Crystal; Symmetry; System; Method; Remark; Result
splitting of surface-bound CH3C(CH3)NCH into surface-bound CH3C(CH2)NCH and one hydrogen adatom on the nickel/silicon-terminated (010) face of NiSi (b the shortest axis, c the longest); -; -; harmonic transition-state theory on rev-vdW-DF2; this method missed its lab check on barriers; "log10 of the forward rate constant in s⁻¹ (200 °C) 5.4; log10 of the forward rate constant in s⁻¹ (300 °C) 6.8; log10 of the forward rate constant in s⁻¹ (400 °C) 7.8; log10 of the backward rate constant in s⁻¹ (300 °C, per site at unit coverages) 4.2"
polar orthorhombic (Pca21) ZrO2 with Al on 12.5% of the cation sites and compensating vacancies on 3.12% of the O sites; -; clamped to the polar phase's (001) plane at +2% biaxial strain, in its own lowest orientation, one quasi-random Zr28Al4O62 cell; HSE06 on r2SCAN+rVV10 geometries; "not checked against measurements; the best-oriented polar phase is strongly distorted"; energy relative to the monoclinic film 45.2 meV per formula unit
atomic F on the Si/Ti-terminated C54-TiSi2(131) surface; -; lattice constants a < b < c, 1.4 F per nm², energetically preferred site; rev-vdW-DF2; -; "vibrational frequency of F in the fixed host (lowest of three modes) 91 cm⁻¹; vibrational frequency of F in the fixed host (middle of three modes) 105 cm⁻¹; vibrational frequency of F in the fixed host (highest of three modes) 566 cm⁻¹"
SiMe3(NMe2) adsorbed on hydroxylated tetragonal SrTiO3(001), SrO-ended, with 3.3 OH that bridge two Sr and 3.3 lattice OH per nm²; -; coverage 0.83 × 10¹⁴ cm⁻², molecular state; ωB97M-V//r2SCAN+rVV10; "not checked against measurements; the real surface's reconstruction is left out; the surface is metastable, as it has a lower form; a bond of the surface opens"; adsorption energy (negative if bound) -0.95 eV
Al3 Ni2; P-3m1; solute Nb atoms, Δμi ≤ 0 and vacancy E_f ≥ 0 as the only bounds on the rich limits, no limits from other compounds; PBEsol on r2SCAN geometries; "the same calculation in r2SCAN missed its lab check; this route is in doubt"; "equilibrium activation energy of diffusion by Al vacancies, from its most stable site (Ni-rich) 2.51 eV; equilibrium activation energy of diffusion by Al vacancies, from its most stable site (Al-rich) 3.55 eV"
bare β-Si3N4(0001); -; "Cl atom (in Cl3Si; bonded to Si; one of 3 alike) of the adsorbed product of the step SiCl3* → SiCl2* + Cl* (earlier: Si2Cl6 dissociates at its bond to SiCl3; SiCl3 = trichlorosilyl), coverage 0.67 per nm²"; HSE06 ΔSCF on r2SCAN+rVV10 geometries; "its lab check passed, but had no case like this; the surface is metastable, as it has a lower form; the product may have lower forms"; core-level Cl 2p3/2 binding energy (from the vacuum level of the adsorbate-free surface, calibrated to one measured line) 204.55 eV
am-Al2O3 with a surface OH concentration of 7.2 per nm²; -; "surface Al atom (bonded to 5 O, and to O of the adsorbate; 1.9 Å below the adsorbate-free surface's top heavy atom) beside intact adsorbed SiPh(OMe)3, adsorbed at a surface density of 0.45 × 10¹⁴ per cm²"; HSE06 ΔSCF on r2SCAN+rVV10 geometries; "its lab check passed, but had no case like this; one small patch, and a learned potential made the glass; the surface is metastable, as it has a lower form"; core-level Al 2p3/2 binding-energy shift (relative to the substrate's own line) 0.79 eV
a-InGaZnO (In:Ga:Zn = 4:1:1); -; "In atom (bonded to 6 O; 3.37 Å from the defect) at an O vacancy holding one H (charge -1; as H on metal; the missing O was bonded to 3 In; nearest metals In at 1.4 Å, In at 2.2 Å, In at 2.6 Å, In at 3.6 Å and Ga at 3.8 Å)"; HSE06 on r2SCAN geometries; "such values missed their lab check, which had only other elements; a learned potential made the glass; metals trap two of the electrons, and in HSE06 such forms are almost never as stable as charge +1; includes a lasting rearrangement of the glass"; quadrupole coupling C_Q of ¹¹⁵In -168 MHz